Calculated properties

- monoclinic (P21/c) HfO2 with Mg on 3.12% of the cation sites and W on 3.12% of the cation sites, stress-free, one quasi-random Hf30MgWO64 cell: r²SCAN (remark: not checked against measurements) calculated energy gap (counting any defect levels) 2.6 eV
- O-deficient, La-doped monoclinic Hf₀.₂₅Zr₀.₇₅O₂ (P21/c), 12.5% of cation sites holding La and 3.12% of O sites empty for charge neutrality, fully relaxed, single Zr₂₁Hf₇La₄O₆₂ SQS: HSE06 on r²SCAN+rVV10 geometries (remark: not checked against measurements) calculated energy gap (counting any defect levels) 5.1 eV
- tetragonal (P42/nmc) ZrO2 with Ca on 6.25% of the cation sites and compensating vacancies on 3.12% of the O sites, clamped to the polar phase's (111) plane at 0% biaxial strain, in its own lowest orientation, one quasi-random Zr30Ca2O62 cell: HSE06 on r²SCAN+rVV10 geometries (remark: not checked against measurements) calculated energy gap (counting any defect levels) 5.6 eV
- O-deficient, Ag-doped monoclinic Hf₀.₅Zr₀.₅O₂ (P21/c), 6.25% of cation sites holding Ag and 4.69% of O sites empty for charge neutrality, fully relaxed, single Hf₁₅Zr₁₅Ag₂O₆₁ SQS: r²SCAN (remark: not checked against measurements) calculated energy gap (counting any defect levels) 2.7 eV
- Sr/Si co-doped zinc-blende GaN (16.7% Sr and 16.7% Si, as fractions of cation sites), fully relaxed, single Ga₃₂Sr₈Si₈N₄₈ SQS: r²SCAN+rVV10 (remark: the same calculation in HSE06 missed its lab check) calculated energy gap (counting any defect levels) 1.3 eV
- tetragonal (P42/nmc) HfO2 with Al on 6.25% of the cation sites and W on 3.12% of the cation sites, stress-free, one quasi-random Hf29Al2WO64 cell: HSE06 (remark: not checked against measurements; the tetragonal cell is distorted, and is tetragonal only on average) calculated energy gap (counting any defect levels) 4.3 eV
- (Pb, F)-codoped TiO₂ in the α-PbO₂ structure (1 Pb_Ti + 2 F_O in 16 f.u.), lowest-energy configuration found, zero stress, space group P1: HSE06 on r²SCAN+rVV10 geometries (remark: not checked against measurements; the α-PbO2-type cell is partly reconstructed; the α-PbO2-type cell's phonons weren't tested) calculated energy gap 2.6 eV
- wurtzite ZnO with Na on 25% of the cation sites and In on 25% of the cation sites, stress-free, one quasi-random Zn24Na12In12O48 cell: HSE06 on r²SCAN+rVV10 geometries (remark: this method missed its lab check) calculated energy gap (counting any defect levels) 1.7 eV
- SrZrO₃ perovskite with 2 Ga on Zr sites and 1 oxygen vacancy per 8 f.u., putative ground state (lowest found), stress-free, Amm2: r²SCAN+rVV10 (remark: not checked against measurements) calculated energy gap 3.6 eV
- a bilayer of GaSe-type GaInS2 (S-Ga-In-S from the bottom) on ZrS2 in AbC AbbA stacking, sites lettered from the bottom, anions in capitals, strained to a common lattice: rev-vdW-DF2 (remark: not checked against measurements) calculated energy gap 0.9 eV
- wz-BeO with a cation-site Zn concentration of 41.7%, no applied stress, one quasirandom Be₂₈Zn₂₀O₄₈ supercell, lowest-energy route found for polarity inversion of 48 f.u., path unconstrained: HSE06 on r²SCAN+rVV10 geometries calculated energy gap (at the transition state) 4.5 eV
- wurtzite GaN alloyed with Zn and Ti at 8.33% and 8.33% of the cation sites, respectively, (0001) film, -2% biaxial strain, one Ga₄₀Zn₄Ti₄N₄₈ SQS, lowest-barrier unconstrained switching path found, 48 f.u.: HSE06 on r²SCAN+rVV10 geometries calculated energy gap (at the transition state) 2.9 eV
- wurtzite AlN alloyed with Zn and Ti at 8.33% and 8.33% of the cation sites, respectively, (0001) film, -2% biaxial strain, one Al₄₀Zn₄Ti₄N₄₈ SQS, lowest-barrier unconstrained switching path found, 48 f.u.: HSE06 on r²SCAN+rVV10 geometries calculated energy gap (at the transition state) 2.7 eV
- wurtzite AlN alloyed with Sr and Ge at 8.33% and 8.33% of the cation sites, respectively, fully relaxed, single Al₄₀Sr₄Ge₄N₄₈ SQS: HSE06 on r²SCAN+rVV10 geometries (remark: this method missed its lab check) calculated energy gap (counting any defect levels) 3.6 eV
- polar orthorhombic (Pca21) HfO2 with Y on 6.25% of the cation sites and Nb on 6.25% of the cation sites, (001) film at 0% biaxial strain, one quasi-random Hf28Y2Nb2O64 cell, uniform polarization reversal with the polar and spacer layers swapping roles: HSE06 on r²SCAN+rVV10 geometries calculated energy gap (at the transition state) 4.8 eV
- Al,Nb co-doped antipolar orthorhombic Pbca HfO₂ with 6.25% Al and 6.25% Nb on the cation sites, on a (001) polar-phase template at +2% epitaxial strain, in its own energetically favored orientation, one Hf₂₈Al₂Nb₂O₆₄ quasirandom configuration: LDA (remark: not checked against measurements) calculated energy gap (counting any defect levels) 3.1 eV
- polar orthorhombic (Pca21) Hf0.5Zr0.5O2 with Ba on 6.25% of the cation sites and compensating vacancies on 3.12% of the O sites, (001) film at +2% biaxial strain, one quasi-random Hf15Zr15Ba2O62 cell, uniform polarization reversal with oxygen crossing the cation planes, through Pbcm: HSE06 on r²SCAN+rVV10 geometries calculated energy gap (at the transition state) 5.0 eV
- wz-ZnO with a cation-site Cd concentration of 8.33%, (0001) film, biaxial strain ε = -1%, one quasi-random cation arrangement in a Zn₄₄Cd₄O₄₈ cell: HSE06 on r²SCAN+rVV10 geometries (remark: this method missed its lab check) calculated energy gap (counting any defect levels) 2.3 eV
- wurtzite AlN with Si on 6.25% of the cation sites and compensating vacancies on 2.08% of the cation sites, (0001) film at -2% biaxial strain, one quasi-random Al44Si3N48 cell, uniform polarization reversal through the layered hexagonal structure: HSE06 on r²SCAN+rVV10 geometries calculated energy gap (at the transition state) 4.7 eV
- polar o-ZrO₂ co-doped with cation-site Al (6.25%) and anion-site H (3.12%), no applied stress, one quasirandom Zr₃₀Al₂O₆₂H₂ supercell, lowest-energy route found for polarity inversion of 32 f.u., path unconstrained: HSE06 on r²SCAN+rVV10 geometries calculated energy gap (at the transition state) 5.3 eV
- periodic (110) heterostructure of alternating CaTiO₃ and CaZrO₃ perovskite layers, P21/c symmetry, alternating blocks of 1 and 1 cation planes, mechanically free: HSE06 on r²SCAN+rVV10 geometries (remark: not checked against measurements) calculated energy gap 5.0 eV
- (Li, Y) co-doped layered hexagonal ZnO with 16.7% Li and 16.7% Y on the cation sites, layers held flat, fully relaxed, single Zn₃₂Li₈Y₈O₄₈ SQS: HSE06 on r²SCAN+rVV10 geometries (remark: this method missed its lab check) calculated energy gap (counting any defect levels) 2.9 eV
- bilayer of GaSe-type GaInS2 (S-Ga-In-S from the bottom) in AbbA BccB stacking, anion positions in capital letters, lowest atomic plane first: optB86b-vdW (remark: not checked against measurements) calculated energy gap 1.4 eV
- BaTiO₃ perovskite (1 Ga replacing Ti, 1 H interstitial, 8-f.u. cell), lowest-energy configuration found, zero stress, space group P1: DD-PBE0 on r²SCAN+rVV10 geometries (remark: not checked against measurements) calculated energy gap 3.7 eV